crystal; case; method; remark; result
hydroxylated α-cristobalite SiO2(101) (single silanols, 4.9 OH/nm²); "Cl atom (in C6H18BiClSbSi2; bonded to Bi; accepting an H bond from O) of the adsorbed product of the step O-BiCl2* + Sb(SiMe3)3 → O-BiCl(Sb(SiMe3)2)* + SiMe3Cl (earlier: BiCl3 binds at O-H and loses Cl as HCl), adsorbate coverage of 0.61 per nm²"; r2SCAN ΔSCF on r2SCAN+rVV10 geometries; "not checked against measurements; the product may have lower forms; less sure, as electrons probably drifted into a level that the hole pulls down"; "Cl 2p3/2 binding energy shift relative to Cl bonded to Bi in gas-phase BiCl3 -1.39 eV; final-state term of ΔBE(Cl 2p3/2) vs. gas-phase BiCl3 (reference Cl bonded to Bi) -0.89 eV"
bare TiN(100); "Cl atom (bonded to Ge, and to Ti of the surface; one of 4 alike) of intact adsorbed GeCl4, coverage 0.86 per nm²"; PBEsol ΔSCF on r2SCAN+rVV10 geometries; "not checked against measurements; partly dissociated, with a bond stretched by over 18%"; BE(Cl 2p3/2) + Φ(adsorbate-free surface) − BE(Cl 2p3/2, Cl bonded to Ge in GeCl4 gas) -4.79 eV
clean NiSi(010) slab (Miller indices referred to the Pnma cell with b shortest); "Cl atom (bonded to W, and to Ni of the surface; one of 2 alike) of intact adsorbed WCl5, adsorbate coverage of 0.89 per nm²"; r2SCAN ΔSCF on r2SCAN+rVV10 geometries; "not checked against measurements; the thin slab distorts; the surface is metastable, as it has a lower form; at best metastable, as a reacted form is lower"; "BE(Cl 2p3/2) + Φ(adsorbate-free surface) − BE(Cl 2p3/2, Cl bonded to H in HCl gas) -4.50 eV; Cl 2p3/2 BE shift, initial-state part (adsorbate-free surface WF added, reference: Cl bonded to H in gas-phase HCl) -0.15 eV; electronic relaxation part of the work-function-corrected chlorine 2p3/2 XPS shift vs. Cl attached to H in HCl vapour (Φ of the adsorbate-free surface added) -4.35 eV"
fluorinated wurtzite ZnO(10-10), with 11.9 F per nm²; Cl atom (bonded to 2 Zn of the surface) of reacted SiH2Cl2 (split into ClFH2Si (with F from the slab, with no bond to the surface) and Cl (on Zn)), coverage 0.75 per nm²; HSE06 ΔSCF on r2SCAN+rVV10 geometries; "not checked against measurements; the surface is metastable, as it has a lower form; other products may be lower"; Cl 2p3/2 binding energy shift relative to Cl bonded to Si in gas-phase SiH2Cl2 -0.97 eV
bare (-111) surface of monoclinic HfO2; "Cl atom (bonded to Mo; 2.4 Å above the adsorbate-free surface's top heavy atom) of intact adsorbed MoOCl4, adsorbate coverage of 0.76 per nm²"; r2SCAN ΔSCF on r2SCAN+rVV10 geometries; not checked against measurements; "Cl 2p3/2 binding energy shift relative to Cl bonded to Mo in gas-phase MoOCl4 -1.50 eV; ΔBE_initial(Cl 2p3/2) vs. Cl bonded to Mo in MoOCl4(g) -0.46 eV; final-state term of ΔBE(Cl 2p3/2) vs. gas-phase MoOCl4 (reference Cl bonded to Mo) -1.04 eV"
α-Al2O3 (0001) (hydroxylated, bridging OH: 15.3 nm⁻²); "Cl atom (bonded to Sn; accepting 2 H bonds from O; one of 2 alike) of intact adsorbed SnCl2, adsorbate coverage of 0.73 per nm²"; r2SCAN ΔSCF on r2SCAN+rVV10 geometries; not checked against measurements; "Cl 2p3/2 binding energy shift relative to Cl bonded to Sn in gas-phase SnCl2 -2.98 eV; ΔBE_initial(Cl 2p3/2) vs. Cl bonded to Sn in SnCl2(g) -2.02 eV; final-state term of ΔBE(Cl 2p3/2) vs. gas-phase SnCl2 (reference Cl bonded to Sn) -0.96 eV"
bare In0.5Ga0.5As(110) surface; Cl atom (bonded to In of the surface) of reacted Cl2 (split into Cl (on In) and Cl (on As)), adsorbate coverage of 0.69 per nm²; r2SCAN ΔSCF on r2SCAN+rVV10 geometries; "not checked against measurements; the alloy is an ordered stand-in; other products may be lower"; "Cl 2p3/2 binding energy minus that of Cl bonded to Cl in gaseous Cl2 -5.44 eV; ΔBE_initial(Cl 2p3/2) vs Cl bonded to Cl in gas-phase Cl2 -2.79 eV; final-state relaxation contribution to the Cl 2p3/2 chemical shift referenced to Cl bonded to Cl in the free Cl2 molecule -2.65 eV"
β-Si3N4(10-10) termination carrying 4.5 NH2 + 4.5 NH per nm²; "Cl atom (bonded to Al; accepting an H bond from N; one of 3 alike) of intact adsorbed AlCl3, adsorbate coverage of 0.76 per nm²"; PBEsol ΔSCF on r2SCAN+rVV10 geometries; not checked against measurements; Cl 2p3/2 binding energy shift relative to Cl bonded to Al in gas-phase AlCl3 -3.94 eV